Computed values

r²SCAN predicts that the dilute limit of P doping in Heusler Co<sub>2</sub>FeGe (remark: it replaces Ge) has an E<sub>sol</sub> at the solubility limit of 0.69 eV and a volume change of -1.9 Å³ per solute atom.
r²SCAN predicts that the dilute limit of Ga doping in Co<sub>7</sub>NiSi<sub>16</sub> (space group Fm-3m) (remark: it replaces Si) has an E<sub>sol</sub> at the solubility limit of 0.48 eV and a volume change of 3.3 Å³ per solute atom.
r²SCAN+rVV10 gives a dilute Si solute in 3R-NbSe2 (space group R3m) (remark: it replaces Nb) an E<sub>sol</sub> at the solubility limit of 1.92 eV and a volume change of -0.5 Å³ per solute atom.
r²SCAN gives the dilute limit of La doping in Al<sub>3</sub>C<sub>8</sub>V<sub>12</sub> (space group P6<sub>3</sub>/mcm) (remark: it replaces Al) an E<sub>sol</sub> at the solubility limit of 3.01 eV and a volume change of 12.5 Å³ per solute atom.
r²SCAN predicts that a dilute B solute on Ge's site in WGe2 (space group Pnma) has an E<sub>sol</sub> at the solubility limit of 1.54 eV and a volume change of -9.6 Å³ per solute atom.
r²SCAN predicts that a dilute Se solute in anti-CdI2-type Ti2O (space group P-3m1) (remark: it replaces Ti) has an E<sub>sol</sub> at the solubility limit of 2.53 eV and a volume change of 4.3 Å³ per solute atom.
r²SCAN gives the dilute limit of Sb doping in C49 HfSi<sub>2</sub> (space group Cmcm) (remark: it replaces Si) an E<sub>sol</sub> at the solubility limit of 1.19 eV and a volume change of 10.1 Å³ per solute atom.
r²SCAN gives the dilute limit of Ba doping in orthorhombic PtSi (remark: it replaces Si) an E<sub>sol</sub> at the solubility limit of 5.23 eV and a volume change of 23.1 Å³ per solute atom.
r²SCAN gives the dilute limit of P doping in NiPtSi<sub>2</sub> (space group P2<sub>1</sub>/m) (remark: it replaces Si) an E<sub>sol</sub> at the solubility limit of 0.78 eV and a volume change of 0.2 Å³ per solute atom.
r²SCAN predicts that a dilute Al solute in NbNiP (space group Pnma) (remark: it replaces P) has an E<sub>sol</sub> at the solubility limit of 0.97 eV and a volume change of 4.0 Å³ per solute atom.
r²SCAN predicts that a dilute In solute in C40 TaSi2 (space group P6222) (remark: it replaces Si) has an E<sub>sol</sub> at the solubility limit of 1.63 eV and a volume change of 9.5 Å³ per solute atom.
r²SCAN gives the dilute limit of Sb doping in Rh<sub>4</sub>Si<sub>5</sub> (space group P2<sub>1</sub>/m) (remark: it replaces Si) an E<sub>sol</sub> at the solubility limit of 1.01 eV and a volume change of 9.7 Å³ per solute atom.
r²SCAN gives a dilute Ge solute in Ti2AlO (space group P63/mmc) (remark: it replaces Al) an E<sub>sol</sub> at the solubility limit of 0.53 eV and a volume change of -1.7 Å³ per solute atom.
r²SCAN predicts that the dilute limit of Al doping in AgCu<sub>7</sub> (space group Fm-3m) (remark: it replaces Ag) has an E<sub>sol</sub> at the solubility limit of -0.46 eV and a volume change of -4.0 Å³ per solute atom.
r²SCAN predicts that dilute substitutional B on the Ge site in B20-type GeMn has an E<sub>sol</sub> at the solubility limit of 1.95 eV, a volume change of -10.1 Å³ per solute atom and an impurity moment μ<sub>imp</sub> of 0.1 Bohr magnetons.
r²SCAN predicts that the dilute limit of Sn doping in C14 Fe<sub>2</sub>Ta (remark: it replaces Ta) has an E<sub>sol</sub> at the solubility limit of 0.12 eV and a volume change of 1.2 Å³ per solute atom.
r²SCAN predicts that the dilute limit of Mn doping in Rh<sub>3</sub>Y<sub>7</sub> (space group P6<sub>3</sub>mc) (remark: it replaces Y) has an E<sub>sol</sub> at the solubility limit of 0.70 eV, a volume change of -13.2 Å³ per solute atom and an impurity moment μ<sub>imp</sub> of 4.2 Bohr magnetons.
r²SCAN predicts that the dilute limit of La doping in IrO<sub>4</sub>Sr<sub>2</sub> (space group I4<sub>1</sub>/acd) (remark: it replaces Sr) has an E<sub>sol</sub> at the solubility limit of 0.38 eV and a volume change of 2.1 Å³ per solute atom.
r²SCAN gives the dilute limit of Al doping in CGa<sub>2</sub>Mo<sub>2</sub> (space group P6<sub>3</sub>/mmc) (remark: it replaces Ga) an E<sub>sol</sub> at the solubility limit of 0.29 eV and a volume change of -2.7 Å³ per solute atom.
r²SCAN gives a dilute S solute in tau-MnAl (space group P4/mmm) (remark: it replaces Al) an E<sub>sol</sub> at the solubility limit of 2.83 eV and a volume change of 2.7 Å³ per solute atom.
r²SCAN gives the dilute limit of Al doping in PdSn<sub>3</sub>Sr (space group I4mm) (remark: it replaces Sn) an E<sub>sol</sub> at the solubility limit of 0.71 eV and a volume change of -9.5 Å³ per solute atom.
r²SCAN gives the dilute limit of Si doping in eta-AuSn<sub>4</sub> (space group Ccce) (remark: it replaces Sn) an E<sub>sol</sub> at the solubility limit of 0.81 eV and a volume change of -9.4 Å³ per solute atom.
r²SCAN predicts that the dilute limit of Cu doping in NV<sub>8</sub> (space group P4<sub>2</sub>/mnm) (remark: it replaces V) has an E<sub>sol</sub> at the solubility limit of 0.62 eV and a volume change of -1.6 Å³ per solute atom.
r²SCAN predicts that a dilute Mn solute in Fe2AlB2 (space group Cmmm) (remark: it replaces Fe) has an E<sub>sol</sub> at the solubility limit of 0.09 eV, a volume change of -0.2 Å³ per solute atom and an impurity moment μ<sub>imp</sub> of 1.5 Bohr magnetons.
r²SCAN predicts that the dilute limit of Ba doping in Ca<sub>2</sub>N<sub>5</sub>W<sub>2</sub> (space group C2/m) (remark: it replaces Ca) has an E<sub>sol</sub> at the solubility limit of 0.06 eV and a volume change of 5.6 Å³ per solute atom.
r²SCAN predicts that the dilute limit of Pt doping in rock-salt HfN (space group Fm-3m) (remark: it replaces N) has an E<sub>sol</sub> at the solubility limit of 4.76 eV and a volume change of 18.1 Å³ per solute atom.
r²SCAN predicts that the dilute limit of Mn doping in Ga<sub>2</sub>NiY (space group Cmcm) (remark: it replaces Ga) has an E<sub>sol</sub> at the solubility limit of 0.43 eV, a volume change of 2.0 Å³ per solute atom and an impurity moment μ<sub>imp</sub> of 3.8 Bohr magnetons.
r²SCAN predicts that the dilute limit of P doping in CMo<sub>2</sub> (space group P-31m) (remark: it replaces C) has an E<sub>sol</sub> at the solubility limit of 2.42 eV and a volume change of 10.7 Å³ per solute atom.
r²SCAN predicts that a dilute Sb solute in Co2AlSi2 (space group P-3m1) (remark: it replaces Si) has an E<sub>sol</sub> at the solubility limit of 1.79 eV and a volume change of 9.6 Å³ per solute atom.
r²SCAN predicts that the dilute limit of Sr doping in α-Pt<sub>2</sub>Si (remark: it replaces Si) has an E<sub>sol</sub> at the solubility limit of 3.69 eV and a volume change of 21.8 Å³ per solute atom.
r²SCAN gives the dilute limit of Ag doping in Sc<sub>5</sub>Si<sub>3</sub> (space group P6<sub>3</sub>/mcm) (remark: it replaces Si) an E<sub>sol</sub> at the solubility limit of 0.49 eV and a volume change of 5.9 Å³ per solute atom.
r²SCAN predicts that the dilute limit of In doping in B20 CoSi (space group P2<sub>1</sub>3) (remark: it replaces Si) has an E<sub>sol</sub> at the solubility limit of 1.87 eV and a volume change of 9.9 Å³ per solute atom.